First-principles data

At the r2SCAN on r2SCAN+rVV10 geometries level, a Cl atom (in Cl5Si2; bonded to Si; one of 5 alike) of reacted Si2Cl6 (split into Cl5Si2 (on O) and Cl (on Ga)) on amorphous InGaZnO4 with 6.9 OH per nm² (coverage 0.86 per nm²) (remark: one small patch, and a learned potential made the glass; the surface is metastable, as it has a lower form; other products may be lower) shows a Bader charge of Cl (ground state) of -0.73 e, a Bader charge of Cl (with the core hole, counting its charge) of 0.03 e, an adsorbate's gain of Bader electrons with the core hole (which overstates the charge transfer) of 0.13 and a range of the initial-state Cl 2p3/2 shifts over the like atoms (highest less lowest) of 0.31 eV.
At the rev-vdW-DF2//r2SCAN+rVV10 level, the reaction [C2H3O2]* + Ru(dmpd)2 → dmpd* + [C2H3O2]Ru(dmpd) (Ru(dmpd)2 = bis(2,4-dimethylpentadienyl)ruthenium) at a full inhibitor layer of acetic acid (bound by AcOH + OH* → C2H3O2* + H2O; 3.4 per nm²), less one molecule per cell, on a-SiO₂ slab with 4.1 surface OH per nm² (1.45 nm² supercell) (remark: not checked against measurements; one patch of a glass that a learned potential made; the slab has a lower form) shows a reaction energy (from the separated reactants to the separated products) of 1.59 eV.
According to DFT (r2SCAN), glide on (10-10) with slip vector 1/3[-12-10] in AlN (space group P6₃mc, #186) (1.75 Å between the planes across the cut, 3% out-of-plane compressive strain, constant-stress enthalpy including the work done against the normal load) has a slip vector length of 3.107 Å.
At the hybrid DFT (HSE06) level, Si on Hf's site in monoclinic HfO2 (space group P21/c) (net spin 1 μB at charge +1 and 0 μB at charge 0) (remark: such barriers missed their lab check, and real ones can be far lower) shows a classical capture barrier from the configuration-coordinate curves (electron capture at charge +1) of 1.30 eV.
According to r2SCAN+rVV10, Er-substituted wurtzite AlN (4.17% cation-site substitution) (no applied stress, one SQS realization with cell contents Al₄₆Er₂N₄₈) has a density of 3.662 g/cm³, an effective polar phonon frequency (perpendicular to c) of 661 cm-1 and an effective polar phonon frequency (along c) of 601 cm-1.
According to transition-state theory on optB88-vdW//r2SCAN+rVV10, the reaction C5H7O2* + H2 → Hacac + H* at a full inhibitor layer of acetylacetone (enol) (bound by Hacac + OH* → C5H7O2* + H2O; 3.6 per nm²) on a-Al₂O₃ slab with 7.2 surface OH per nm² (surface cell area 1.11 nm², p = 10 Pa) (remark: r2SCAN+rVV10 missed its lab check on layers' densities and losses; one patch of a glass that a learned potential made; the slab has a lower form) has a Arrhenius activation energy of the reaction from the adsorbed state (250 °C) of 1.88 eV, a log10 of the rate constant of the reaction from the adsorbed state in s⁻¹ (250 °C) of -6.9, a log10 of the reverse rate constant in s⁻¹ (250 °C) of 12.3 and a log10 of the reaction probability per collision (250 °C) of -19.7.
According to r2SCAN+rVV10, the etch step F2(g) → F (on a further Si and a further Si) + F (on its neighbour Si), with the surface's Si-Si parted (the first reaction of F2 near the Ge-Si dimer bond of (*Si)2(*SiF)GeF; Ge in place of the reacting Si atom) on (2×1)-reconstructed Si(100) carrying one F on every dimer atom (1.18 nm² surface cell) has a zero-point correction to the activation barrier (from the adsorbed state) of -0.02 eV, a zero-point correction to the transition-state energy (relative to the separated reactants) of 0.01 eV, a zero-point correction to the adsorption energy before reaction of 0.03 eV and a zero-point correction to the reaction energy (from the separated reactants to the product) of 0.05 eV.
At the rev-vdW-DF2//r2SCAN+rVV10 level, the reaction RuCpEt(CO)2 → Ru(C5H5)Et(CO)* + CO* (RuCpEt(CO)2 = dicarbonyl(cyclopentadienyl)(ethyl)ruthenium) at a full inhibitor layer of bis(dimethylamino)dimethylsilane (bound by SiMe2(NMe2)2 → SiC6H17N2* + ½ H2; 1.9 per nm²) on Ru (0001), bare (1.57 nm² supercell) (remark: not checked against measurements; the inhibitors move aside, over an unknown barrier) shows a reaction energy (from the separated reactants to the adsorbed products) of -0.41 eV.
At the DFT (PBEsol) level, the [-111] step on the (211) surface of Mo (space group Im-3m, #229) (vicinal (523), 11.1 Å terraces, step height 1 ML, no reconstruction, Mo site with CN = 10 for r_cut = 3.25 Å) shows an outward displacement from the bulk site (normal to the vicinal surface) of -0.09 Å, a mean change in its bond lengths from the bulk of -1.7 % and a centre of its occupied d states (relative to the Fermi level) of -2.40 eV.
According to HSE06//r2SCAN+rVV10, β-Si₃N₄(0001) with surface densities of 6.0 nm⁻² NH₂ and 6.0 nm⁻² NH, following replacement of 2.0 nm⁻² NH₂ with Cl (1.50 nm² surface cell) has a shift of the vacuum level from the unmodified surface (against the potential deep in the slab) of 0.85 eV.
At the RPBE at r2SCAN's lattice level, a Cᵢ center in 4H-SiC (4H polytype, charge +2, Cs symmetry, local vibrational mode: the highest of 2, mainly a stretch of C-C) shows a harmonic wavenumber of 1698 cm-1.
At the DFT (PBEsol) level, polar orthorhombic ZrO₂ (space group 29) with a cation-site Si fraction of 6.25% (zero stress, single Zr₃₀Si₂O₆₄ SQS, single domain, axis 1 ∥ long axis, axis 3 ∥ P (fluorite reference)) (remark: not checked against measurements) shows an elastic constant C44 of 72 GPa, an elastic constant C55 of 33 GPa and an elastic constant C66 of 85 GPa.
According to HSE06-D3(BJ)//r2SCAN+rVV10, the reaction ZrI3* + F* → Zr vacancy + ZrFI3(g) at a top Zr atom (originally bonded to already come out onto the surface, 6.4 Å from its site, and has 6 F) on fluorinated m-ZrO₂(-111) with 18.0 F/nm² (restructured surface, 1.33 nm² supercell) (remark: not checked against measurements; the surface has many rebuilt forms, and lower ones may exist; the surface is metastable, as it has a lower form) has a desorption energy of the etch product of 2.57 eV.
At the rev-vdW-DF2 level, Br on Se's site in free-standing monolayer 1T-ZrSe2 (remark: depends on the cell's size; not checked against measurements) shows a formation energy when neutral (from solid Br and solid Se) of -0.32 eV.
According to DFT (r2SCAN), a Ga atom (bonded to 4 O; 3.37 Å from the defect) at an O vacancy holding one H (charge +1; as H on metal; the missing O was bonded to 2 Ga and 1 Zn; nearest metals Ga at 1.8 Å, Zn at 2.2 Å, Ga at 2.8 Å, Ga at 3.1 Å and Ga at 3.3 Å) in amorphous Ga-Zn oxide (Ga:Zn = 2:1) (remark: not checked against measurements; a learned potential made the glass; without the cell's charged background, about 0.2 eV higher per unit of positive charge; with the core hole its sign may differ) has an initial-state Ga 1s binding-energy shift (relative to its element's mean in the defect-free film) of -0.21 eV and an initial-state Ga 1s binding-energy shift (relative to the same atom without the defect) of 0.00 eV.